Formula	Space group	Theory	Minimum lutetium–selenium bond distance d$_{min}$ [Å]	Minimum thallium–selenium bond distance d$_{min}$ [Å]
TlLuSe2	R-3m	r2SCAN+rVV10	2.81	3.28